DFT results

When Au-197 Mossbauer data on intermetallic HfZrAuZn (#38) is calculated with DFT-r2SCAN, the nuclear quadrupole splitting of Au is 4.03 mm/s, the EFG Vzz (Au) is 38.0 ×10²¹ V/m² and the Au-site field-gradient asymmetry parameter is 0.06. We ran DFT-r2SCAN on the 197Au Mössbauer spectrum of AuZn8 (I4/mmm) and found that its nuclear quadrupole splitting of Au is 0.18 mm/s, its EFG Vzz (Au) is 1.73 ×10²¹ V/m² and its Au-site field-gradient asymmetry parameter is 0.00. We ran r2SCAN+rVV10 on the 197Au Mössbauer spectrum of AuSb3 (Cmmm) and found that its nuclear quadrupole splitting of Au is -0.49 mm/s, its EFG Vzz (Au) is -4.08 ×10²¹ V/m² and its Au-site field-gradient asymmetry parameter is 0.91. We ran r2SCAN+rVV10 on Au-197 Mossbauer data on Au(HF2)F4 (#5) and found that its nuclear quadrupole splitting of Au is -2.37 mm/s, its EFG Vzz (Au) is -22.2 ×10²¹ V/m² and its Au-site field-gradient asymmetry parameter is 0.16. We ran DFT-r2SCAN on Au-197 Mossbauer data on intermetallic PrAuPb (#194) and found that its nuclear quadrupole splitting of Au is 2.29 mm/s, its EFG Vzz (Au) is 21.6 ×10²¹ V/m² and its Au-site field-gradient asymmetry parameter is 0.00. We ran DFT-r2SCAN on Ir-193 Mossbauer data on La5IrGe2 (lanthanum iridium germanide) (#62) and found that its nuclear quadrupole splitting of Ir is 6.05 mm/s, its EFG Vzz (Ir) is 36.0 ×10²¹ V/m² and its Ir-site field-gradient asymmetry parameter is 0.75. We ran DFT-r2SCAN on Au-197 Mossbauer data on Zr3AuP (zirconium gold phosphide) (#63) and found that its nuclear quadrupole splitting of Au is -2.72 mm/s, its EFG Vzz (Au) is -25.0 ×10²¹ V/m² and its Au-site field-gradient asymmetry parameter is 0.40. When Ir-193 Mossbauer data on intermetallic Ni2Rh2Ir (#166) is calculated with DFT-r2SCAN, the nuclear quadrupole splitting of Ir is 1.22 mm/s, the EFG Vzz (Ir) is 7.94 ×10²¹ V/m² and the Ir-site field-gradient asymmetry parameter is 0.00. When the 197Au Mössbauer spectrum of CaY2CuAu2In3 (Amm2) is calculated with DFT-r2SCAN, the nuclear quadrupole splitting of Au is 2.58 mm/s, the EFG Vzz (Au) is 24.1 ×10²¹ V/m² and the Au-site field-gradient asymmetry parameter is 0.24. When Ir-193 Mossbauer data on intermetallic Ba6IrAg3 (#14) is calculated with DFT-r2SCAN, the nuclear quadrupole splitting of Ir is -0.36 mm/s, the EFG Vzz (Ir) is -2.17 ×10²¹ V/m² and the Ir-site field-gradient asymmetry parameter is 0.64. When Ir-193 Mossbauer data on intermetallic Hf6IrAl2 (#189) is calculated with DFT-r2SCAN, the nuclear quadrupole splitting of Ir is 7.81 mm/s, the EFG Vzz (Ir) is 50.6 ×10²¹ V/m² and the Ir-site field-gradient asymmetry parameter is 0.00. When the 193Ir Mössbauer spectrum of Zr3Ni2IrAl3 (P-62m) is calculated with DFT-r2SCAN, the nuclear quadrupole splitting of Ir is 2.35 mm/s, the EFG Vzz (Ir) is 15.2 ×10²¹ V/m² and the Ir-site field-gradient asymmetry parameter is 0.00.